Computed values

Q: What does PBEsol give for the band of the symmetric C-H stretch of CH2 bonded to C and Zn (one mode per cell) at the reacting site after the step Hf-O-H* + ZnEt2 → Hf-O-ZnEt* + C2H6 (earlier: HfCl4 binds at O-H and loses Cl as HCl, then H2O replaces the grafted group's Cl with OH, releasing HCl (three times)) on alpha-cristobalite SiO2 (101) surface carrying 4.9 × 10¹⁴ single silanols/cm² (1.6 nm² supercell) (remark: not checked against measurements; another conformer than in r2SCAN+rVV10; the product may have lower forms; rough, from few k-points)?
A: The infrared intensity (per cell, summed over both in-plane directions) is 0.8 km/mol.

Task: estimate the r²SCAN+rVV10 result for the band of the Ge-Si stretch of SiH2 bonded to C and Ge (one mode per cell) at the reacting site after the step SiH3CH3(g) → SiH2CH3* + H* (at two bonded surface atoms (bare Ge and bare Ge)) on otherwise H-terminated Si(110) (1.3 nm² supercell) (remark: not checked against measurements; the product may have lower forms; less sure, as it couples to atoms that were held).
Answer: infrared intensity (per cell, field normal to the surface) 0.0 km/mol